Q: What does B2GP-PLYP-D3(BJ)//ωB97X-D3(BJ) give for gaseous Nb(NEt2)3⁻ (quartet, anion of: tris(diethylamido)niobium)?
A: The electronic energy of the doublet relative to the quartet is 0.32 eV.

Q: What does rev-vdW-DF2 give for the reaction SiCl3I* → SiCl2I* + Cl* on Si-terminated Mo3Si(110) (remark: this method missed its lab check; DFT didn't follow the whole path)?
A: The transition-state energy referenced to the vapor-phase reactant is -0.63 eV.

Task: estimate the DFT (r2SCAN) result for an O atom (neighbours Ga at 1.90 Å (which has 5 O), Ga at 1.91 Å (4 O), Ga at 1.92 Å (4 O); 2.31 Å from the defect) at interstitial H (charge 0; as H on metal; nearest metals Ga at 2.0 Å, Ga at 2.4 Å, Ga at 2.9 Å, Ga at 3.0 Å and Ga at 3.0 Å) in amorphous gallium-zinc oxide (5:1 Ga:Zn) (remark: a learned potential made the glass; this form is never the stable one in HSE06).
Answer: ¹⁷O isotropic hyperfine coupling constant -66.5 MHz, principal ¹⁷O hyperfine coupling constant of smallest magnitude -52.1 MHz, intermediate-magnitude principal component of the oxygen-17 hyperfine interaction -52.7 MHz and largest-magnitude principal component of the oxygen-17 hyperfine interaction -94.7 MHz

Task: estimate the ωB97M-V/SMD//B3LYP-D4 result for the aqueous cleavage of the B-O bond of B(OH)2-OSi(OH)3 (a cluster model of borosilicate glass) by acid hydrolysis with H3O⁺ (no further explicit waters, etchant at 1 mol/L, associative path) (remark: this method missed its lab check; the change with temperature is unreliable; with so few waters the separated reactants lie too high, so the etchant seems too reactive).
Answer: largest free energy barrier at 80 °C measured from the reactants or any preceding minimum 76.9 kJ mol⁻¹, log10 of the reaction rate per bond in 1/s from the Eyring equation at 80 °C with 1 M etchant 1.5, largest free energy barrier at 160 °C measured from the reactants or any preceding minimum 84.9 kJ mol⁻¹ and log10 of the reaction rate per bond in 1/s from the Eyring equation at 160 °C with 1 M etchant 2.7

Task: estimate the r²SCAN+rVV10 result for an uncharged 180° domain wall in an SnS-type monolayer of SnTe (started on a row with an upper metal, two walls per 10 cells) (remark: not checked against measurements; the walls overlap; the wall may be at a saddle, and functionals differ widely).
Answer: domain wall formation energy (< 0 when stripe domains are lower in energy) 15.64 meV/Å and maximum polar displacement within a domain as a fraction of the single-domain value 0.63

Task: estimate the ωB97M-V//PBE0-D3(BJ) result for the gas-phase reaction InMe2Cl + HF → InMeFCl + CH4 (remark: not checked against measurements).
Answer: enthalpy of reaction at 298 K -81.3 kJ mol⁻¹, Δ_rG (298 K, 1 bar) -81 kJ mol⁻¹, Δ_rG (500 K, 1 bar) -82 kJ mol⁻¹ and Δ_rG (700 K, 1 bar) -82 kJ mol⁻¹

Q: What does DFT (PBEsol) give for 6.25 cat.% Al + 6.25 cat.% Ga co-doped tetragonal ZrO2 (P42/nmc) with compensating O vacancies on 3.12% of O sites (unstressed, disorder represented by a single Zr28Al2Ga2O62 quasirandom cell) (remark: the same calculation in r2SCAN+rVV10 missed its lab check; the tetragonal cell is distorted, and is tetragonal only on average)?
A: The average clamped static dielectric constant is 30.7, the smallest principal component of the clamped static dielectric tensor is 22.0, the middle principal static relative permittivity at fixed strain is 32.5 and the highest principal component of the static clamped-strain permittivity is 37.7.

Task: estimate the rev-vdW-DF2 result for the dissociation of adsorbed Ti(NH3)Br3 into adsorbed Ti(NH2)Br3 and H on the N/Ti-terminated TiN(100) surface (remark: this method puts whole depositions too far uphill).
Answer: reaction energy for separately adsorbed reactants and products -0.56 eV

Q: What does DFT (r2SCAN) give for an interstitial H atom (H_{i}) in zinc-blende AlAs (charge state -1) (remark: such values missed their lab check, which had only other elements)?
A: The average change in aluminum 2p binding energy from its perfect-crystal value for 2 atoms 1.9 Å from the defect center (initial-state approximation) is -0.45 eV, the average change in aluminum 2p binding energy from its perfect-crystal value for 2 atoms 2.6 Å from the defect center (initial-state approximation) is -0.37 eV, the average change in aluminum 2p binding energy from its perfect-crystal value for 2 atoms 4.5 Å from the defect center (initial-state approximation) is -0.32 eV and the initial-state Al 2p core-level binding energy shift relative to the pristine crystal for an atom 4.7 Å from the defect center is -0.26 eV.

Q: What does B3LYP-D4/C-PCM with no outer waters give for aqueous [Co(CO3)(H2O)4] (distorted octahedral, quartet, ligand bound by 2 O; ligand, in any protonation state: carbonate)?
A: The highest harmonic vibrational frequency is 3830 cm-1.

Task: estimate the PBE0-D3(BJ)//ωB97X-D3(BJ) result for the reaction SiH2BrI(g) → SiH2I(g) + Br(g) (remark: not checked against measurements).
Answer: bond dissociation energy at 0 K 3.79 eV

Task: estimate the transition-state theory on r²SCAN+rVV10 result for (cyclopentadienyl)tris(dimethylamido)hafnium adsorbed on a full inhibitor layer of butyltrihydroxysilane (bound by Si(nBu)(OH)3 + H* → SiC4H11O2* + H2O; 2.8 per nm²) on amorphous SiO2 surface with an OH density of 4.1 nm⁻² (A = 1.45 nm² per cell) (remark: not checked against measurements; one patch of a glass that a learned potential made; the slab has a lower form; with estimated vibrations).
Answer: activation energy of non-dissociative desorption at 250 °C (Arrhenius) 0.88 eV, log₁₀ of the Arrhenius prefactor for desorption of the intact molecule, in s⁻¹, at 250 °C 19.1, log10[k_des,mol (s⁻¹)] at 150 °C 8.6, log10[k_des,mol (s⁻¹)] at 250 °C 10.6 and log10[k_des,mol (s⁻¹)] at 350 °C 11.9